amorphous InGaZnO4 with a low mass density of 5.53 g cm⁻³, In atom (neighbours O at 2.10, 2.12, 2.18, 2.26 and 2.50 Å; nearest metal Ga at 2.99 Å; 1.72 Å from the defect) with the most spin in its sphere at an O vacancy (charge +1; the missing O was bonded to 3 In and 1 Ga; nearest metals In at 1.7 Å, Ga at 2.0 Å, In at 2.5 Å, In at 2.5 Å and Zn at 3.3 Å) by LAK on r²SCAN geometries (remark: not checked against measurements; a learned potential made the glass; the isotropic part lacks core polarization; this form is never the stable one in HSE06) -> isotropic hyperfine parameter a for In-115 1758 MHz, ¹¹⁵In A-tensor principal value (smallest by absolute value) 1685 MHz, ¹¹⁵In hyperfine coupling tensor principal component (intermediate in magnitude) 1687 MHz, largest-magnitude principal value of the ¹¹⁵In hyperfine tensor 1903 MHz
a-In–Ga–Zn–O with cation ratio In:Ga:Zn = 5:1:6, In atom (neighbours O at 2.07, 2.14, 2.19, 2.21, 2.22 and 2.42 Å; nearest metal Zn at 2.93 Å; 5.64 Å from the defect) at an O vacancy (charge +1; the missing O was bonded to 2 In and 2 Zn; nearest metals In at 2.0 Å, Zn at 2.1 Å, In at 2.2 Å, Zn at 2.6 Å and Ga at 3.6 Å) by r2SCAN (remark: not checked against measurements; a learned potential made the glass; this method's Ga and In couplings were 30 to 70% too small in two measured radicals; the isotropic part lacks core polarization; this form is never the stable one in HSE06) -> isotropic hyperfine parameter a for In-115 37.8 MHz, ¹¹⁵In A-tensor principal value (smallest by absolute value) 34.9 MHz, ¹¹⁵In hyperfine coupling tensor principal component (intermediate in magnitude) 35.3 MHz, largest-magnitude principal value of the ¹¹⁵In hyperfine tensor 43.1 MHz
amorphous In-Zn oxide (In:Zn = 1:2), In atom (neighbours O at 2.08, 2.13, 2.14 and 2.19 Å; nearest metal Zn at 3.09 Å; 1.88 Å from the defect) at an O vacancy (charge +1; the missing O was bonded to 4 In; nearest metals In at 1.9 Å, In at 2.1 Å, In at 2.5 Å, Zn at 2.9 Å and In at 2.9 Å) by LAK on r²SCAN geometries (remark: not checked against measurements; a learned potential made the glass; it may ionize in a larger cell; the isotropic part lacks core polarization; this form is never the stable one in HSE06) -> isotropic hyperfine parameter a for In-115 876 MHz, ¹¹⁵In A-tensor principal value (smallest by absolute value) 840 MHz, ¹¹⁵In hyperfine coupling tensor principal component (intermediate in magnitude) 847 MHz, largest-magnitude principal value of the ¹¹⁵In hyperfine tensor 941 MHz
amorphous In-Ga-Zn oxide (In:Ga:Zn = 4:1:1), In atom (neighbours O at 2.05, 2.11, 2.14, 2.23 and 2.26 Å; nearest metal In at 3.14 Å; 2.35 Å from the defect) at an O vacancy (charge +1; the missing O was bonded to 4 In; nearest metals In at 2.2 Å, In at 2.2 Å, In at 2.3 Å, In at 2.7 Å and In at 3.8 Å) by HSE06 on r²SCAN geometries (remark: not checked against measurements; a learned potential made the glass; it may ionize in a larger cell; this method's Ga and In couplings were 30 to 70% too small in two measured radicals; the isotropic part lacks core polarization; this form is never the stable one in HSE06) -> isotropic hyperfine parameter a for In-115 387 MHz, ¹¹⁵In A-tensor principal value (smallest by absolute value) 374 MHz, ¹¹⁵In hyperfine coupling tensor principal component (intermediate in magnitude) 375 MHz, largest-magnitude principal value of the ¹¹⁵In hyperfine tensor 411 MHz